DFT results

When the V_C× defect (site 1 of 6) in C3Si2 [R3m] (40-atom cell, Si-rich) is calculated with SevenNet-l3i5 (machine-learned potential), the formation energy is 2.67 eV.